K5AuO2Te (space group P4/mmm) | DFT-r2SCAN | cell length a 5.380 Å | unit cell dimension c 9.234 Å
Ga2Se2Te (space group I41md), Ni substituting for Ga, 1 in 16 | DFT-r2SCAN (remark: doubtful: the moment doesn't fit the electron count, so bands are partly filled on this k-mesh) | net spin magnetic moment per cell 1.25 μB | maximum local spin moment 1.184 μB